CdSbP (C2)
functional: LAK
electron effective mass: 0.24 m0

cubic Ag1 Sc2 Sn1 (Fm3̄m)
functional: r²SCAN
mean atomic volume: 21.1 Å^3/atom